Compound & Space group & Theory & Result \\
\hline
As4 Ca5 P4 & C2/m, monoclinic & HSE & calculated VBM–CBM gap 1.7 eV \\
Mg4 Mn1 S5 & I$\bar{4}$, tetragonal & r²SCAN+rVV10 & maximum on-site magnetic moment 4.22 Bohr magnetons; saturation magnetization 0.00 T; energy gain of the FM state over the most stable alternative spin configuration -1 meV per magnetic atom \\